Calculated properties

Formula, Symmetry, Case, Functional, Remark, Result, experiment
Ga2AlPTe3, "Cm, monoclinic", -, hybrid DFT (HSE06), -, formation energy -0.46 eV per atom, -
ZrMoSe2Te2, "P-6m2, hexagonal", -, rVV10, -, minimum optical phonon frequency ω_min at the Γ point (imaginary modes negative) 18.80 1/cm, -
Zr2Co2Ag, Immm, +1.5% biaxial strain in the (001) plane, DFT (r2SCAN), -, maximum first-shell bond length around silver 2.680 Å; strain component in the direction normal to (001) -1.551 %, -
wurtzite GaN, P63mc, +1% biaxial strain in the (11-20) plane, DFT (PBEsol), -, static dielectric constant 10.7, "unstrained GaN (2H, P63mc): static permittivity 8.9"
ScGaAl2N4, "P2/m, monoclinic", -, DFT (PBEsol), without LO-TO splitting, highest Γ-point phonon frequency 715 1/cm, -
kagome iron germanide, -, -1.2% uniaxial strain along [1-100], DFT (PBEsol), -, magnetic moment per atom 0.64 Bohr magnetons per atom, "unstrained FeGe (B20, P213): saturation moment per atom 0.5 μB (bulk, field-saturated helimagnet)"
In2BiSbS6, Pmn21, +1.5% biaxial strain in the (100) plane, MACE-MPA-0 (machine-learned potential), -, atomic volume 26.3 A^3/atom, -
Sr2MnZnO2Se2, "Cm, monoclinic", -, DFT (r2SCAN), -, formation energy -2.06 eV per atom, -
Nb2TaTiSi2, Immm, -, r2SCAN+SOC, doubtful: the cell and its end members may not have kept one structure, formation energy referenced to the I4/mmm phases of NbTiSi and NbTaSi -8.922 meV atom⁻¹, -
Ta2Nb2CN, "P3m1, trigonal", +1% biaxial strain in the (11-20) plane, AM05, -, average DOS within approximately ±0.2 eV of the Fermi level 0.380 states/eV per atom; E_strain 4.098 meV atom⁻¹; mean in-plane stress (negative in compression) 4.972 GPa, -
alpha-lead(II) oxide, -, +3% biaxial strain in the (110) plane, r2SCAN+rVV10, -, strain component in the direction normal to (110) -0.512 %, -
TlInSeCl6, "I-4, tetragonal", -0.8% uniaxial strain along [001], MACE-MPA-0 (machine-learned potential), -, E_strain 0.060 meV atom⁻¹; uniaxial normal stress (compression negative) -0.089 GPa, -